First-principles data

With SCAN+rVV10, we obtain for Ag1 Ti3 in P6₃/mmc (remark: doubtful: the cell and its end members may not have kept one structure) a mixing energy relative to Ti and Ag in the P63/mmc structure of 54.42 meV atom⁻¹.